Q: What does RPBE at r2SCAN's lattice give for La on Hf's site next to interstitial H in HfO2 (space group Pca21) (charge -2, C1 symmetry)?
A: The bond length H-Hf (the shortest at the defect) is 2.016 Å.